LDA predicts that W3CrO12 (Cm, no. 8) (remark: doubtful) has a hole eff. mass (directional harmonic avg.) of 1.607 m0.
PBEsol+SOC predicts that CuPt-ordered GaP0.5As0.5 has a hole eff. mass (directional harmonic avg.) of 0.134 m0.
r²SCAN+rVV10 predicts that ordered Mg0.5Cd0.5GeO2 (Pmm2, no. 25) has a hole eff. mass (directional harmonic avg.) of 1.002 m0 and a median energy of optical transitions of 3.501 eV.
WC gives YAuSnS3 (Cmcm) a hole eff. mass (directional harmonic avg.) of 0.328 m0.
revTPSS predicts that ordered Ga0.5Al0.5As (R3m, no. 160) has a hole eff. mass (directional harmonic avg.) of 0.171 m0.
LDA gives BaHfP2O8 (P-3m1) (remark: doubtful) a hole eff. mass (directional harmonic avg.) of 2.495 m0.
r²SCAN predicts that Y2SSe2 (C2/m) has a hole eff. mass (directional harmonic avg.) of 0.506 m0.
LDA gives Ba2AgCuTe2F2 (P-4m2, no. 115) a hole eff. mass (directional harmonic avg.) of 0.470 m0.
r²SCAN gives HfGeSi2O8 (P3) (+0.8% biaxial strain in the (0001) plane) (remark: doubtful) a hole eff. mass (directional harmonic avg.) of 2.385 m0.
GGA-PBEsol gives CsGaSe3 (Cc, no. 9) (under +1.5% shear between [100] and [010]) a hole eff. mass (directional harmonic avg.) of 1.279 m0, a strain energy of 0.192 meV/atom and a τ of 0.123 GPa.
GAM gives C16H22O8 (P-1, no. 2) (P = 3 GPa) a hole eff. mass (directional harmonic avg.) of 2.138 m0.
GGA-PBEsol predicts that LuAgS2 (I41md) (at 3 GPa) has a hole eff. mass (directional harmonic avg.) of 0.484 m0.
r²SCAN gives a 2D form of ordered W0.5Mo0.5S1.5Se0.5 (remark: doubtful) a hole eff. mass (directional harmonic avg.) of 2.808 m0.
r²SCAN+rVV10 predicts that InPbIO6 (P312) has a hole eff. mass (directional harmonic avg.) of 0.650 m0.
GGA-PBEsol gives ordered Mg0.125Cd0.5Zn0.375S (P3m1, no. 156) (uniaxial strain ε = -1.6% along [0001]) a hole eff. mass (directional harmonic avg.) of 0.462 m0, a strain energy of 1.615 meV/atom and a σ_uniaxial (tensile > 0) of -1.341 GPa.
r²SCAN+D3(BJ)-ATM gives C17H15AsO4 (P1, no. 1) a hole eff. mass (directional harmonic avg.) of 2.873 m0.
mBJ gives Na2AgBiS4 (P4/n, no. 85) (P-4 ordered phase, 33% dissimilar pairs) a hole eff. mass (directional harmonic avg.) of 2.780 m0.
r²SCAN gives C6H22Br4N2Sn (P-1, no. 2) (P = 3 GPa) a hole eff. mass (directional harmonic avg.) of 2.292 m0.
N12 gives C10H6Tl2F4N4 (C2/m) (at 1 GPa) (remark: doubtful) a hole eff. mass (directional harmonic avg.) of 2.399 m0.
r²SCAN+D3(BJ) predicts that ScInAl2O6 (Cm) (remark: doubtful) has a hole eff. mass (directional harmonic avg.) of 2.199 m0.
mBEEF gives Sr2ZnH6 (P-3m1, no. 164) a hole eff. mass (directional harmonic avg.) of 0.455 m0.
MN15-L gives ordered Zr0.75Ti0.25O2 (P-43m, no. 215) (under biaxial strain of -2.4% in the (001) plane) (remark: doubtful) a hole eff. mass (directional harmonic avg.) of 2.677 m0.
rVV10 gives C2H7N3O2 (P-1) (remark: doubtful) a hole eff. mass (directional harmonic avg.) of 3.929 m0.
r²SCAN gives antimony trifluoride (P63/mmc, no. 194) (remark: doubtful) a hole eff. mass (directional harmonic avg.) of 1.820 m0.
GGA-PBEsol gives In4Al3As4P3 (R3m, no. 160) (P = 6 GPa) a hole eff. mass (directional harmonic avg.) of 0.194 m0.
vdW-DF3-opt1 gives CdPb4Te5 (I4/mmm) (remark: doubtful: the gap is so narrow that the bands may be inverted) a hole eff. mass (directional harmonic avg.) of 0.159 m0.
r²SCAN predicts that high tridymite (silica) (under +2.4% shear between [1-100] and [0001]) (remark: doubtful) has a hole eff. mass (directional harmonic avg.) of 1.472 m0.
mBJ gives KYbO2 (R-3m, no. 166) (remark: doubtful) a hole eff. mass (directional harmonic avg.) of 1.394 m0.
r²SCAN gives MgBeCd4S6 (Cm, no. 8) (lattice fixed to that of MgBeHg4S6) a hole eff. mass (directional harmonic avg.) of 0.543 m0.
r²SCAN gives ordered Cd0.75Hg0.25S (Pmm2, no. 25) a hole eff. mass (directional harmonic avg.) of 0.307 m0.
LDA gives Cd2La3YO8 (Amm2, no. 38) (remark: doubtful) a hole eff. mass (directional harmonic avg.) of 0.771 m0.
r²SCAN gives indium(I) bromide (Pm-3m, no. 221) a hole eff. mass (directional harmonic avg.) of 0.270 m0.